First-principles data

At the r2SCAN level, Ba8Pt3P3 (space group R3) shows a magnetic moment of 0.00 μB/atom.
At the r²SCAN+rVV10 level, rutile-type ZrO2 (space group P42/mnm) shows a magnetic moment of 0.00 μB/atom.
At the r2SCAN level, Pb$_3$Pt (space group P6$_3$/mcm, No. 193) shows a magnetic moment of 0.00 μB/atom.
According to r2SCAN, IO$_4$Y$_3$ (space group P4/mmm, No. 123) has a magnetic moment of 0.00 μB/atom.
According to r²SCAN+rVV10, ordered PbI$_{1.5}$Br$_{0.5}$ (space group P3m1, No. 156) has a magnetic moment of 0.00 μB/atom.
According to r2SCAN, AlB2-type vanadium diboride (space group P6/mmm, No. 191) has a magnetic moment of 0.00 μB/atom.
At the r2SCAN level, Ni11Bi3As10 (space group P21/m) shows a magnetic moment of 0.00 μB/atom.
At the r2SCAN level, Dy3Ni2IrZn3 (space group P-62m) (remark: 4f moments left out) shows a magnetic moment of 0.00 μB/atom.
At the PBEsol level, CsNdO$_6$Ti$_2$ (space group P4/mmm, No. 123) (remark: 4f moments left out) shows a magnetic moment of 0.00 μB/atom.
According to r²SCAN+rVV10, Na$_2$P$_5$Th$_4$ (space group P$\bar{3}$m1, No. 164) has a magnetic moment of 0.00 μB/atom.
At the r²SCAN+rVV10 level, Ca2Th3 (space group P-3m1) (remark: the magnetic order is undecided) shows a magnetic moment of 0.07 μB/atom.
At the r2SCAN level, Ca2MgH6 (space group Fm-3m) shows a magnetic moment of 0.00 μB/atom.
At the r2SCAN level, CeOSe (space group P4/nmm, No. 129) shows a magnetic moment of 0.00 μB/atom.
According to r²SCAN+rVV10, spinel CdSc$_2$Se$_4$ has a magnetic moment of 0.00 μB/atom.
At the r2SCAN level, NbRb$_2$Te$_8$Zr$_{11}$ (space group Cmmm, No. 65) shows a magnetic moment of 0.00 μB/atom.
At the r2SCAN level, AuCuZr (space group I4mm, No. 107) (remark: the magnetic order is undecided) shows a magnetic moment of 0.12 μB/atom.
According to r2SCAN, Pb$_2$Pt (space group Fm$\bar{3}$m, No. 225) has a magnetic moment of 0.00 μB/atom.
At the r²SCAN+U level, La$_2$LiMnO$_6$ (space group P2$_1$/c, No. 14) shows a magnetic moment of 0.20 μB/atom.
At the r2SCAN level, L12 terbium trialuminide (remark: 4f moments left out) shows a magnetic moment of 0.00 μB/atom.
According to r2SCAN, Li2Sr3Ni3P2 (space group R-3m) (remark: the magnetic order is undecided) has a magnetic moment of 0.10 μB/atom.
According to PBE, LuTe$_6$Zr$_2$ (space group P$\bar{3}$1m, No. 162) has a magnetic moment of 0.00 μB/atom.
According to PBE, Na$_2$Se$_6$Ta$_3$ (space group P$\bar{6}$2m, No. 189) has a magnetic moment of 0.00 μB/atom.
According to r²SCAN+rVV10, Al$_2$Se$_4$Sr (space group Cccm, No. 66) has a magnetic moment of 0.00 μB/atom.
At the r2SCAN level, ZnBeS2 (space group Pmc21) shows a magnetic moment of 0.00 μB/atom.
According to r2SCAN, Pb4OF6 (space group P-43m) has a magnetic moment of 0.00 μB/atom.
At the r2SCAN level, cesium aluminum tungstate (CsAlW$_2$O$_8$) (space group P$\bar{3}$m1, No. 164) shows a magnetic moment of 0.00 μB/atom.
According to r2SCAN, BaBiF$_6$Rb (space group Imm2, No. 44) has a magnetic moment of 0.00 μB/atom.
According to r2SCAN, CaGe$_2$Sc (space group Pmmn, No. 59) has a magnetic moment of 0.00 μB/atom.
According to r2SCAN, Ba$_2$BiCaO$_6$ (space group Fm$\bar{3}$m, No. 225) has a magnetic moment of 0.10 μB/atom.
According to r2SCAN, AlRe$_2$Si$_3$ (space group Amm2, No. 38) has a magnetic moment of 0.00 μB/atom.
According to r²SCAN+rVV10, BiCdClO$_2$ (space group R$\bar{3}$m, No. 166) has a magnetic moment of 0.00 μB/atom.
At the r2SCAN level, Ca$_3$Cu$_2$Si$_2$ (space group Imm2, No. 44) shows a magnetic moment of 0.00 μB/atom.